Calculated properties

At the DFT (PBEsol) level, tetragonal CuHg2GaSe4 (I-4, No. 82) shows a G_VRH of 20.68 GPa, a polycrystalline Young's modulus (Hill) of 55.66 GPa, a C11 of 77.56 GPa, a C12 of 52.58 GPa, a C13 of 51.80 GPa and a C33 of 73.58 GPa.

According to MACE-MPA-0+D3(BJ) (machine-learned potential), monoclinic InSbS4 (P2/m, No. 10) (remark: doubtful: it relaxed to a cell whose proportions differ from the given one's by over 8%) has a G_VRH of 21.43 GPa, a polycrystalline Young's modulus (Hill) of 55.21 GPa and a polycrystalline Poisson's ratio ν (Hill average) of 0.288.

According to PET-OMAD-S+D3(BJ) (machine-learned potential), KNa2SbSeS3 (Cm) has a G_VRH of 14.65 GPa, a polycrystalline Young's modulus (Hill) of 36.52 GPa, a polycrystalline Poisson's ratio ν (Hill average) of 0.247, a longitudinal acoustic velocity (polycrystalline average) of 3.588 km s⁻¹, a transverse elastic wave velocity in the polycrystal of 2.080 km s⁻¹ and a Debye characteristic temperature from elastic data of 240.2 K.

According to PET-OMAD-S (machine-learned potential), trigonal MgCd2S3 (P-3m1, No. 164) has a G_VRH of 39.59 GPa, a polycrystalline Young's modulus (Hill) of 101.5 GPa, a C11 of 129.8 GPa, a C12 of 49.53 GPa, a C13 of 53.39 GPa and a C33 of 127.2 GPa.

According to DFT (PBEsol), trigonal ordered In0.25Ga0.75Sb (P3m1, No. 156) has a G_VRH of 25.26 GPa, a polycrystalline Young's modulus (Hill) of 64.47 GPa, a C11 of 83.19 GPa, a C12 of 33.43 GPa, a C13 of 24.43 GPa and a C33 of 101.1 GPa.

According to DFT (PBEsol), tetragonal silver aluminum diselenide (P-4m2, No. 115) has a G_VRH of 17.93 GPa, a polycrystalline Young's modulus (Hill) of 49.09 GPa, a C11 of 93.87 GPa, a C12 of 35.11 GPa and a C13 of 54.67 GPa.

According to DFT (PBEsol), hexagonal NaGaGe (P6_3/mmc, No. 194) has a G_VRH of 23.76 GPa, a polycrystalline Young's modulus (Hill) of 57.88 GPa, a C11 of 133.1 GPa, a C12 of 36.96 GPa and a C13 of 5.98 GPa.

According to PET-MAD-S 1.6 (machine-learned potential), TiV5 (P-3m1) has a G_VRH of 15.11 GPa, a polycrystalline Young's modulus (Hill) of 43.56 GPa, a C11 of 140.2 GPa, a C12 of 121.2 GPa, a C13 of 110.2 GPa and a C33 of 153.7 GPa.

At the PET-OMAD-S (machine-learned potential) level, trigonal CAS2 (P-3, No. 147) shows a G_VRH of 48.28 GPa, a polycrystalline Young's modulus (Hill) of 124.5 GPa, a C11 of 184.4 GPa, a C12 of 82.89 GPa, a C13 of 45.17 GPa and a C33 of 177.8 GPa. Experiment gives CaAl2Si2O8 (Ca-feldspar, P-1) a Young's modulus of 99 GPa. Experiment gives CaAl2Si2O8 (anorthite, P-1) a shear modulus of 39.9 GPa (single crystal, 298 K, isotropic average).

According to PET-OMat-S (machine-learned potential), NaAgCdSiTe4 (I-4) has a G_VRH of 7.76 GPa, a polycrystalline Young's modulus (Hill) of 21.40 GPa, a C11 of 42.50 GPa, a C12 of 26.55 GPa, a C13 of 25.91 GPa and a C33 of 30.05 GPa.

According to MACE-MPA-0 (machine-learned potential), cubic Ni4SnSiO8 (F-43m, No. 216) has a G_VRH of 71.29 GPa, a polycrystalline Young's modulus (Hill) of 189.1 GPa, an ω_max(Γ) of the simulation cell of 734.6 cm^-1, an energy relative to the composition-weighted average of Ni2SiO4 and Ni2SnO4 in their Fd-3m forms of 25.32 meV/atom, a polycrystalline Poisson's ratio ν (Hill average) of 0.326 and a longitudinal acoustic velocity (polycrystalline average) of 6.971 km s⁻¹.

According to optPBE-vdW, orthorhombic Ra3CaO4 (Cmmm, No. 65) has a G_VRH of 32.73 GPa, a polycrystalline Young's modulus (Hill) of 84.53 GPa, a polycrystalline Poisson's ratio ν (Hill average) of 0.291, a longitudinal acoustic velocity (polycrystalline average) of 3.838 km s⁻¹ and a transverse elastic wave velocity in the polycrystal of 2.083 km s⁻¹.

At the PET-OMat-S (machine-learned potential) level, hexagonal ordered W0.8Mo0.2C (P-6m2, No. 187) shows a G_VRH of 256.9 GPa, a polycrystalline Young's modulus (Hill) of 625.7 GPa, a C11 of 676.6 GPa, a C12 of 199.4 GPa, a C13 of 172.0 GPa and a C33 of 909.3 GPa.

According to DFT (PBEsol), monoclinic Ga2TaNbO8 (P2, No. 3) has a G_VRH of 83.90 GPa, a polycrystalline Young's modulus (Hill) of 221.9 GPa, a polycrystalline Poisson's ratio ν (Hill average) of 0.322, a longitudinal acoustic velocity (polycrystalline average) of 6.730 km s⁻¹ and a transverse elastic wave velocity in the polycrystal of 3.446 km s⁻¹.

According to DFT (PBEsol), tetragonal ZrSnS4 (I-4, No. 82) has a G_VRH of 5.67 GPa, a polycrystalline Young's modulus (Hill) of 14.37 GPa, a C11 of 15.28 GPa, a C12 of 3.17 GPa and a C13 of 13.20 GPa.

At the MACE-MPA-0 (machine-learned potential) level, tetragonal MnCuFe2Pt2Ni6 (I4mm, No. 107) shows a G_VRH of 78.79 GPa, a polycrystalline Young's modulus (Hill) of 207.3 GPa, an ω_max(Γ) of the simulation cell of 250.9 cm^-1, an energy relative to the composition-weighted average of MnFePtNi3 and CuFePtNi3 in their P4mm forms of -21.46 meV/atom, a polycrystalline Poisson's ratio ν (Hill average) of 0.315 and a longitudinal acoustic velocity (polycrystalline average) of 5.181 km s⁻¹.

According to SevenNet-0 (machine-learned potential), tetragonal In2ScTi5Ag4 (I4/mmm, No. 139) has a G_VRH of 17.48 GPa, a polycrystalline Young's modulus (Hill) of 49.35 GPa, an ω_max(Γ) of the simulation cell of 246.1 cm^-1, a polycrystalline Poisson's ratio ν (Hill average) of 0.412, a longitudinal acoustic velocity (polycrystalline average) of 4.094 km s⁻¹ and a transverse elastic wave velocity in the polycrystal of 1.587 km s⁻¹.

At the PET-OMAD-S (machine-learned potential) level, monoclinic ordered Ta1.5Nb0.5C (Pm, No. 6) shows a G_VRH of 101.8 GPa, a polycrystalline Young's modulus (Hill) of 264.6 GPa, a polycrystalline Poisson's ratio ν (Hill average) of 0.300, a longitudinal acoustic velocity (polycrystalline average) of 5.161 km s⁻¹, a transverse elastic wave velocity in the polycrystal of 2.758 km s⁻¹ and a Debye characteristic temperature from elastic data of 383.8 K.

According to PET-OMat-S+D3(BJ) (machine-learned potential), InGa5P5As (P3m1) has a G_VRH of 42.38 GPa, a polycrystalline Young's modulus (Hill) of 107.0 GPa, a C11 of 138.5 GPa, a C12 of 46.32 GPa, a C13 of 38.19 GPa and a C33 of 155.4 GPa.

At the PET-MAD-S 1.6 (machine-learned potential) level, rhombohedral Mg3GeN3 (R-3, No. 148) shows a G_VRH of 61.59 GPa, a polycrystalline Young's modulus (Hill) of 135.4 GPa, a C11 of 185.1 GPa, a C12 of 23.16 GPa, a C13 of 4.11 GPa and a C33 of 101.0 GPa.

According to DFT (r2SCAN), MgCd3Se4 (P-43m) has a G_VRH of 15.81 GPa, a polycrystalline Young's modulus (Hill) of 43.03 GPa, an ω_max(Γ) of the simulation cell of 276.6 cm^-1, an energy relative to the composition-weighted average of MgSe and CdSe in their F-43m forms of 1.735 meV/atom, a polycrystalline Poisson's ratio ν (Hill average) of 0.361 and a longitudinal acoustic velocity (polycrystalline average) of 3.815 km s⁻¹.

According to PET-OMat-S (machine-learned potential), CaPdGa2Si (I4mm) has a G_VRH of 29.47 GPa, a polycrystalline Young's modulus (Hill) of 78.00 GPa, a C11 of 92.30 GPa, a C12 of 52.10 GPa, a C13 of 63.40 GPa and a C33 of 139.1 GPa.

According to PET-OMAD-S (machine-learned potential), Nb5Hf (C2/m) has a G_VRH of 16.63 GPa, a polycrystalline Young's modulus (Hill) of 47.90 GPa, a polycrystalline Poisson's ratio ν (Hill average) of 0.440, a longitudinal acoustic velocity (polycrystalline average) of 3.969 km s⁻¹, a transverse elastic wave velocity in the polycrystal of 1.301 km s⁻¹ and a Debye characteristic temperature from elastic data of 167.8 K.

According to PET-OMAD-S (machine-learned potential), tetragonal YScV2O8 (I-4, No. 82) has a G_VRH of 57.02 GPa, a polycrystalline Young's modulus (Hill) of 152.6 GPa, an ω_max(Γ) of the simulation cell of 814.8 cm^-1, an energy relative to the composition-weighted average of ScVO4 and YVO4 in their I41/a forms of 10.56 meV/atom, a polycrystalline Poisson's ratio ν (Hill average) of 0.339 and a longitudinal acoustic velocity (polycrystalline average) of 7.124 km s⁻¹.

At the SevenNet-l3i5 (machine-learned potential) level, orthorhombic Y2ZrIn2 (Immm, No. 71) (remark: doubtful: it relaxed to a cell whose proportions differ from the given one's by over 8%) shows a G_VRH of 19.79 GPa, a polycrystalline Young's modulus (Hill) of 53.94 GPa, a polycrystalline Poisson's ratio ν (Hill average) of 0.362, a longitudinal acoustic velocity (polycrystalline average) of 3.886 km s⁻¹, a transverse elastic wave velocity in the polycrystal of 1.805 km s⁻¹ and a Debye characteristic temperature from elastic data of 201.1 K.

According to BEEF-vdW, trigonal Pb2SnSSe2 (P-3m1, No. 164) has a G_VRH of 27.44 GPa, a polycrystalline Young's modulus (Hill) of 68.70 GPa, a C11 of 80.38 GPa, a C12 of 23.83 GPa and a C13 of 34.05 GPa.

According to MACE-MPA-0 (machine-learned potential), Ti2Nb2CN3 (Amm2) has a G_VRH of 113.6 GPa, a polycrystalline Young's modulus (Hill) of 302.0 GPa, a polycrystalline Poisson's ratio ν (Hill average) of 0.329, a longitudinal acoustic velocity (polycrystalline average) of 8.235 km s⁻¹, a transverse elastic wave velocity in the polycrystal of 4.156 km s⁻¹ and a Debye characteristic temperature from elastic data of 631.7 K.

At the optB88-vdW level, TaTe2H (R3m) shows a G_VRH of 30.45 GPa, a polycrystalline Young's modulus (Hill) of 75.27 GPa, a C11 of 134.6 GPa, a C12 of 42.14 GPa and a C13 of 16.51 GPa.

According to MACE-MPA-0 (machine-learned potential), rhombohedral ordered Sn0.8Ge0.2Se (R-3m, No. 166) has a G_VRH of 21.24 GPa, a polycrystalline Young's modulus (Hill) of 55.77 GPa, a C11 of 76.25 GPa, a C12 of 29.02 GPa, a C13 of 42.52 GPa and a C33 of 67.41 GPa.

According to rev-vdW-DF2, tetragonal ordered Sn0.5Si0.5Se2 (I-4, No. 82) has a G_VRH of 12.54 GPa, a polycrystalline Young's modulus (Hill) of 31.42 GPa, a C11 of 35.27 GPa, a C12 of 4.54 GPa and a C13 of 22.13 GPa.

According to PET-MAD-S 1.6 (machine-learned potential), CsKH2I4 (I422) has a G_VRH of 4.76 GPa, a polycrystalline Young's modulus (Hill) of 12.28 GPa, a C11 of 17.08 GPa, a C12 of 11.12 GPa, a C13 of 5.98 GPa and a C33 of 11.34 GPa.

At the MACE-MPA-0 (machine-learned potential) level, ZnWF6 (P312) shows a G_VRH of 19.74 GPa, a polycrystalline Young's modulus (Hill) of 51.64 GPa, a C11 of 63.06 GPa, a C12 of 29.76 GPa, a C13 of 36.01 GPa and a C33 of 78.03 GPa.